Cs3InCl6 in Fm-3m | r²SCAN | atomic volume 37.9 Å³/atom
monoclinic SrSO4·H2O in C2/c, No. 15 | DD-r²SCANH with spin-orbit coupling | calculated electronic band gap 9.82 eV